DFT results

With r²SCAN, we obtain for the (100) surface of RuCo2CuAl4 (space group I4/mmm) (5.9 Å film) an electron work function of 4.91 eV. With PBEsol, we obtain for a Pt-for-Ta substitution (PtTa) in Ta2Si (space group I4/mcm, #140) (1 in every 16 substituted) a substitution energy of 0.38 eV. Calculations on a neutral vacancy on the Te sublattice (VTe) (3-fold site) in Cr4AlTe8 (space group F-43m, #216) (26-atom supercell, referenced to the pure elements) with HSE06 (remark: doubtful: it includes the strain energy of another functional's geometry) yield a formation enthalpy of 1.17 eV. With HISS, we obtain for the (11-20) surface of PtAg2Cu4 (space group R3m, #160) (6.8 Å thick film) a N(E) within ~0.2 eV of E_F of 0.298 states/eV per atom. With LDA, we obtain for the (11-20) surface of WC-type ZrSe (5.3 Å thick film) (remark: doubtful: it includes the strain energy of another functional's geometry) a surface energy of 1.54 J/m². Calculations on Ca2Pt3CuAl4 (space group C222, #21) with HISS yield a N(E) within ~0.4 eV of E_F of 0.349 states/eV per atom. With HISS, we obtain for the (1 1 0) surface of Co4AgAl5 (space group P4/mmm, #123) (6.0 Å thick film) a N(E) within ~0.2 eV of E_F of 0.345 states/eV per atom. With PET-MAD-S 1.6 (machine-learned potential), we obtain for CaIr2GaSi (space group P4/nmm, #129) a Hill-averaged shear modulus G_H of 52.85 GPa, a Hill Young's modulus E_H of 141.3 GPa, an elastic constant C11 of 215.8 GPa, an elastic constant C12 of 104.7 GPa, an elastic constant C13 of 114.4 GPa and an elastic constant C33 of 197.1 GPa.